First-principles data

GGA-PBE gives calcium-site lanthanum in CaIn₂ (P6₃/mmc) (1 of 12 replaced) a cell length a of 4.986 Å, a unit-cell parameter c of 7.768 Å, a mean dopant–neighbour distance over the 14 closest atoms of 3.560 Å and a relative variation of the volume per atom of 0.429 %.
GGA-PBE predicts that niobium-site lead (site 2 of 4) in ordered NbW₀.₅Mo₀.₅ (Pmm2) (doped with 25% lead) has an average DOS within approximately ±0.4 eV of the Fermi level of 0.660 states/eV per atom.
GGA-PBEsol gives SrCaScVO₆ (I4̄) (remark: doubtful) a harmonic mean of the directional hole effective masses of 1.361 m_0.
GGA-PBEsol predicts that a neutral S vacancy (site 3 of 3) in Pb6S5Se (P-3m1) (36-atom cell) has a mean outward relaxation of the nearest neighbours around the defect of -0.068 Å and a maximum change in position of a host atom of 0.080 Å.
GGA-PBEsol predicts that Ti₂TaRuO₈ (Immm) has a V/N of 10.7 A^3/atom.
HSE06@PBE predicts that a (110) slab of theta-Al₂O₃ (thickness t = 8.6 Å) has an electron affinity of 2.87 eV. In experiments on Al2O3 (phase not stated), the electron affinity is 1.92 eV.
HSE gives TiMnIr₂Br₁₂ (C2) a theoretical VBM–CBM gap of 1.71 eV.
GGA-PBEsol gives a (101̄0)-cut slab of ordered Ta₀.₅Nb₀.₅N (around 10 angstroms thick, outermost nitrogen swapped out for carbon) an average nearest-neighbour interatomic distance of 2.162 Å, a vertical distance between the top and bottom atoms of 8.851 Å and a distance from a substituted site to the nearest host atom in the film of 2.095 Å.